Simulation summary

Task: estimate the harmonic transition-state theory on r2SCAN+rVV10//rev-vdW-DF2 result for the reaction HCOOH* → HCO* + OH* on Mo(321) precovered with 1.2 PhEt per nm² (1.67 nm² cell, PhEt: ethylbenzene) (remark: the same calculation in rev-vdW-DF2 missed its lab check on clean surfaces' barriers; any barrier to entering the layer is left out).
Answer: log10 of the reactive sticking coefficient at 300 °C, neglecting site blocking by the layer 0.0

Task: estimate the harmonic transition-state theory on RPBE//rev-vdW-DF2 result for the elementary step CH3OH* → CH2OH* + H* on CO-covered Ru(10-15) with 8.9 preadsorbed CO per nm² (1.35 nm² of surface per periodic cell) (remark: the barrier may be too high, as the path starts above the reactants' lowest state; the layer rearranges into a higher form than its reference, and a lower one may exist; the search may have missed a lower arrangement of the layer; any barrier to entering the layer is left out).
Answer: log10 of the reactive sticking coefficient at 300 °C, neglecting site blocking by the layer -14.9